Calculated properties

PbRhF6 (R-3) was studied in DFT-PBEsol, where its magnetization M equals 0.12 μ_B/atom. Within DFT-PBEsol, rock-salt InAs (Fm-3m) (+2% biaxial strain in the (001) plane) is found to have an electronic DOS in a window of about ±0.2 eV centered on the Fermi energy of 0.592 states/eV per atom, an average Fermi velocity of 8.163 10⁵ m/s, a strain energy per atom of 9.200 meV/atom and a mean in-plane stress σ<sub>∥</sub> (positive = tensile) of 3.006 GPa. Within PET-MAD-S 1.6 (machine-learned potential), Hg<sub>5</sub>S<sub>3</sub>Se<sub>2</sub> (R3m) (remark: without LO-TO splitting) is found to have a maximum zone-center phonon frequency (no LO-TO splitting) of 267 cm^-1. Within DFT-r2SCAN, Ca3S2BrCl (Cm) (remark: doubtful) is found to have a directionally averaged hole effective mass (harmonic mean) of 1.350 m₀. W<sub>2</sub>NbRu<sub>2</sub>Cu intermetallic (P4mm) was studied in PET-OMat-S (machine-learned potential), where its E<sub>f</sub> equals 0.11 eV/atom. Li<sub>2</sub>Ga<sub>2</sub>SeTe<sub>3</sub> (C2) was studied in vdW-DF-cx, where its directionally averaged hole effective mass (harmonic mean) equals 0.356 m₀. KLaF4 (P4/mmm) was studied in WC, where its calculated bandgap equals 6.40 eV. Nb<sub>4</sub>PdAg intermetallic (Cmmm) was studied in MACE-MPA-0 (machine-learned potential), where its E<sub>f</sub> equals -0.08 eV/atom. Within DFT-PBEsol, Au3LiZn2 (P4/mmm) is found to have an atomic volume of 14.9 Å³ per atom. Within rSCAN, ZnSnPAs (R3m) (remark: doubtful: the gap is so narrow that the bands may be inverted) is found to have an electron effective mass of 0.05 m₀. Within SevenNet-0+D3(BJ) (machine-learned potential), In<sub>2</sub>Ga<sub>2</sub>S<sub>3</sub>Se (Cm) (ε<sub>biax</sub> = +3% in the (100) plane, all other strains zero) is found to have a lowest q = 0 optical phonon frequency ν<sub>opt</sub> (minus sign if imaginary) of 31.35 cm^-1. ordered CdS0.2Se0.2Te0.6 (R3m) was studied in DFT-HSE06 (remark: without LO-TO splitting), where its maximum zone-center phonon frequency (no LO-TO splitting) equals 271 cm^-1. Sn<sub>3</sub>Ge<sub>5</sub> (tin germanide) (Cm) was studied in DFT-r2SCAN, where its volumetric mass density equals 5.479 g/cm3, its avg. NN distance r<sub>NN</sub> equals 2.561 Å, its a-axis length equals 15.80 Å, its lattice constant b equals 4.240 Å, its lattice parameter c equals 7.347 Å and its lattice parameter β (conventional cell) equals 117.6 deg. ZrAuF<sub>6</sub> (zirconium gold fluoride) (P-1) was studied in r2SCAN+rVV10+SOC, where its calculated bandgap equals 0.00 eV. Within DFT-r2SCAN, RhAu2Zn3 (P4/mmm) is found to have a ρ(300 K) of 8.9 μΩ cm. Within DFT-HSE06, MnIn intermetallic (P6/mmm) (under uniaxial strain of +1% in the [11-20] direction) is found to have a magnetization M of 2.01 μ_B/atom.